| Crystal | Case | Theory | Remark | Result |
|---|---|---|---|---|
| [Fe(C$_3$H$_2$O$_4$)$_2$(H$_2$O)$_2$]− in water | octahedral, sextet, ligand bound by 4 carboxyl O; ligand, in any protonation state: malonate | ωB97M-V/SMD//B3LYP-D4 with no outer waters | - | IAO charge on Fe 1.91 e; mean intrinsic atomic orbital charge per malonate ligand -1.56 e; mean net charge per inner-sphere water molecule in the intrinsic atomic orbital basis 0.10 e; net atomic charge of the most positive H from IAO population analysis 0.438 e; integrated spin density on Fe 4.33 |
| [Fe(NO$_3$)(H$_2$O)$_5$]⁺(aq) | octahedral, quintet, ligand bound by 1 O; ligand, in any protonation state: nitrate | ωB97M-V/SMD//B3LYP-D4 with no outer waters | - | IAO charge on Fe 1.44 e; sum of IAO partial charges over the atoms of the NO$_3$ ligand -0.84 e; mean net charge per inner-sphere water molecule in the intrinsic atomic orbital basis 0.08 e; net atomic charge of the most positive H from IAO population analysis 0.438 e; integrated spin density on Fe 3.79 |
| [Fe(H$_2$NSO$_3$)(H$_2$O)$_5$]2+ (solvent: water) | octahedral, sextet, ligand bound by 1 sulfuryl O; ligand, in any protonation state: sulfamate | ωB97M-V/SMD//B3LYP-D4 with no outer waters | - | IAO charge on Fe 1.99 e; sum of IAO partial charges over the atoms of the H$_2$NSO$_3$ ligand -0.64 e; mean net charge per inner-sphere water molecule in the intrinsic atomic orbital basis 0.13 e; net atomic charge of the most positive H from IAO population analysis 0.456 e; integrated spin density on Fe 4.39 |
| [Fe(HS)(H$_2$O)$_5$]2+ (solvent: water) | octahedral, sextet; ligand, in any protonation state: sulfide | ωB97M-V/SMD//B3LYP-D4 with no outer waters | - | IAO charge on Fe 1.77 e; sum of IAO partial charges over the atoms of the HS ligand -0.39 e; mean net charge per inner-sphere water molecule in the intrinsic atomic orbital basis 0.12 e; net atomic charge of the most positive H from IAO population analysis 0.449 e; integrated spin density on Fe 4.21 |
| aqueous [Fe(NH3)5(H2O)]³⁺ | octahedral, doublet | ωB97M-V/SMD//B3LYP-D4 with no outer waters | - | IAO charge on Fe 1.40 e; mean charge on an ammine (NH3) ligand from intrinsic atomic orbital analysis 0.28 e; aqua ligand charge (IAO) 0.19 e; net atomic charge of the most positive H from IAO population analysis 0.451 e; integrated spin density on Fe 1.09 |
| [Fe(NH$_3$)$_2$(H$_2$O)$_4$]3+ (solvent: water) | oct., spin mult. 6 | ωB97M-V/SMD//B3LYP-D4 with no outer waters | - | IAO charge on Fe 1.98 e; mean charge on an ammine (NH3) ligand from intrinsic atomic orbital analysis 0.22 e; mean net charge per inner-sphere water molecule in the intrinsic atomic orbital basis 0.15 e; net atomic charge of the most positive H from IAO population analysis 0.456 e; integrated spin density on Fe 4.39 |
| neutral complex [FeF(OH)(H$_2$O)$_4$] in water | high-spin octahedral, S = 2 | ωB97M-V/SMD//B3LYP-D4 with no outer waters | - | IAO charge on Fe 1.40 e; IAO-derived charge of ligand F -0.84 e; IAO charge on the hydroxide ligand -0.80 e; mean net charge per inner-sphere water molecule in the intrinsic atomic orbital basis 0.06 e; net atomic charge of the most positive H from IAO population analysis 0.424 e; integrated spin density on Fe 3.77 |
| aqueous [FeF3(OH)]²⁻ | distorted tetrahedral, quintet | ωB97M-V/SMD//B3LYP-D4 with no outer waters | - | IAO charge on Fe 1.40 e; average net charge per F ligand from IAO population analysis -0.86 e; IAO charge on the hydroxide ligand -0.82 e; net atomic charge of the most positive H from IAO population analysis 0.364 e; integrated spin density on Fe 3.74 |
| aqueous [Fe(C10H12N2O8)(H2O)]⁻ | pentagonal bipyramidal, sextet, ligand bound by 2 amine N and 4 carboxyl O; ligand, in any protonation state: ethylenediaminetetraacetate | ωB97M-V/SMD//B3LYP-D4 with no outer waters | a ligand is largely a radical, so the oxidation state is only formal | IAO charge on Fe 1.84 e; intrinsic atomic orbital charge on the ethylenediaminetetraacetate ligand -2.92 e; aqua ligand charge (IAO) 0.08 e; net atomic charge of the most positive H from IAO population analysis 0.428 e; integrated spin density on Fe 4.27 |
| [Fe(C$_2$H$_2$O$_2$S)(H$_2$O)$_4$]⁺(aq) | octahedral, sextet, ligand bound by 1 carboxyl O and 1 thiol S; ligand, in any protonation state: thioglycolate | ωB97M-V/SMD//B3LYP-D4 with no outer waters | a ligand is largely a radical, so the oxidation state is only formal | IAO charge on Fe 1.71 e; intrinsic atomic orbital charge on the thioglycolate ligand -1.13 e; mean net charge per inner-sphere water molecule in the intrinsic atomic orbital basis 0.11 e; net atomic charge of the most positive H from IAO population analysis 0.444 e; integrated spin density on Fe 4.14 |
| [Fe(NH$_2$OH)(H$_2$O)$_5$]2+ (solvent: water) | octahedral, quintet, ligand bound by 1 O on N, protonated at amine N; ligand, in any protonation state: hydroxylamine | ωB97M-V/SMD//B3LYP-D4 with no outer waters | - | IAO charge on Fe 1.42 e; sum of IAO partial charges over the atoms of the NH$_2$OH ligand 0.13 e; mean net charge per inner-sphere water molecule in the intrinsic atomic orbital basis 0.09 e; net atomic charge of the most positive H from IAO population analysis 0.436 e; integrated spin density on Fe 3.78 |
| [Fe(NH$_3$)$_4$(H$_2$O)$_2$]2+ (solvent: water) | high-spin octahedral, S = 2 | ωB97M-V/SMD//B3LYP-D4 with no outer waters | a species may have a lower form | IAO charge on Fe 1.39 e; mean charge on an ammine (NH3) ligand from intrinsic atomic orbital analysis 0.12 e; mean net charge per inner-sphere water molecule in the intrinsic atomic orbital basis 0.07 e; net atomic charge of the most positive H from IAO population analysis 0.427 e; integrated spin density on Fe 3.78 |
| [Fe(C$_2$H$_8$NO)$_2$(OH)$_2$(H$_2$O)$_2$]3+ (solvent: water) | octahedral, sextet, ligand bound by 2 alcohol OH, protonated at amine N ×2 and coordinated alcohol O ×2; ligand, in any protonation state: ethanolamine | ωB97M-V/SMD//B3LYP-D4 with no outer waters | - | IAO charge on Fe 1.89 e; mean intrinsic atomic orbital charge per ethanolamine ligand 1.01 e; IAO charge per coordinated OH group (avg.) -0.57 e; mean net charge per inner-sphere water molecule in the intrinsic atomic orbital basis 0.11 e; net atomic charge of the most positive H from IAO population analysis 0.444 e; integrated spin density on Fe 4.30 |
| [Fe(NH$_3$)(H$_2$O)$_5$]2+ (solvent: water) | high-spin octahedral, S = 2 | ωB97M-V/SMD//B3LYP-D4 with no outer waters | - | IAO charge on Fe 1.43 e; intrinsic atomic orbital charge on the ammonia ligand 0.14 e; mean net charge per inner-sphere water molecule in the intrinsic atomic orbital basis 0.09 e; net atomic charge of the most positive H from IAO population analysis 0.434 e; integrated spin density on Fe 3.79 |
| [Fe(SO$_3$)(H$_2$O)$_5$]⁺(aq) | octahedral, sextet, ligand bound by 1 O; ligand, in any protonation state: sulfite | ωB97M-V/SMD//B3LYP-D4 with no outer waters | - | IAO charge on Fe 1.91 e; sum of IAO partial charges over the atoms of the SO$_3$ ligand -1.35 e; mean net charge per inner-sphere water molecule in the intrinsic atomic orbital basis 0.09 e; net atomic charge of the most positive H from IAO population analysis 0.449 e; integrated spin density on Fe 4.32 |
| aqueous [Fe(C6H5N3)(OH)(H2O)4]²⁺ | octahedral, sextet, ligand bound by 1 ring N, protonated at ring N; ligand, in any protonation state: benzotriazole | ωB97M-V/SMD//B3LYP-D4 with no outer waters | - | IAO charge on Fe 1.89 e; intrinsic atomic orbital charge on the benzotriazole ligand 0.18 e; IAO charge on the hydroxide ligand -0.54 e; mean net charge per inner-sphere water molecule in the intrinsic atomic orbital basis 0.12 e; net atomic charge of the most positive H from IAO population analysis 0.447 e; integrated spin density on Fe 4.29 |
| [Fe(C$_3$H$_5$O$_3$)(H$_2$O)$_4$]2+ (solvent: water) | octahedral, sextet, ligand bound by 1 alcohol O and 1 carboxyl O, protonated at carboxyl O; ligand, in any protonation state: L-lactate | ωB97M-V/SMD//B3LYP-D4 with no outer waters | - | IAO charge on Fe 1.88 e; intrinsic atomic orbital charge on the L-lactate ligand -0.4 e; mean net charge per inner-sphere water molecule in the intrinsic atomic orbital basis 0.13 e; net atomic charge of the most positive H from IAO population analysis 0.450 e; integrated spin density on Fe 4.28 |
| [Fe(C$_2$H$_7$NO)(H$_2$O)$_5$]3+ (solvent: water) | octahedral, sextet, ligand bound by 1 alcohol O, protonated at amine N; ligand, in any protonation state: ethanolamine | ωB97M-V/SMD//B3LYP-D4 with no outer waters | - | IAO charge on Fe 1.86 e; intrinsic atomic orbital charge on the ethanolamine ligand 0.50 e; mean net charge per inner-sphere water molecule in the intrinsic atomic orbital basis 0.13 e; net atomic charge of the most positive H from IAO population analysis 0.448 e; integrated spin density on Fe 4.25 |
| aqueous [FeF2(H2O)4] | octahedral, quintet | ωB97M-V/SMD//B3LYP-D4 with no outer waters | - | IAO charge on Fe 1.42 e; average net charge per F ligand from IAO population analysis -0.84 e; mean net charge per inner-sphere water molecule in the intrinsic atomic orbital basis 0.06 e; net atomic charge of the most positive H from IAO population analysis 0.426 e; integrated spin density on Fe 3.77 |